DFT results

* C8H7CuO2S (Pc): r²SCAN+rVV10 Bader volume averaged over Cu sites 16.1 Å³, Bader volume averaged over H sites 6.0 Å³, Bader volume averaged over C sites 9.5 Å³, Bader volume averaged over O sites 16.1 Å³, Bader volume averaged over S sites 21.1 Å³